Computed values

elpasolite LaNaCs$_2$Cl$_6$ in Fm$\bar{3}$m, Te-on-Cl substitution, site fraction 1/18 by r2SCAN meta-GGA => total magnetization of the cell 1 μB, maximum atom-resolved spin moment 0.467 μB
α-Fe, (110) slab, 9.9-Å-thick slab by DFT-LDA => surface energy σ 3.2 J m-2; vs experiment: Fe (Im-3m): mean surface energy 2 J/m²
Au$_8$Pd$_3$ in C2/m, (100) slab, 8.6-Å-thick slab by r2SCAN+D3(BJ) => D(E) averaged from about 0.2 eV below to about 0.2 eV above E$_F$ 0.293 states/eV per atom
In$_3$MgCa$_2$Sr$_2$ in R3m by HSE12s+SOC => theoretical bandgap energy 0.0 eV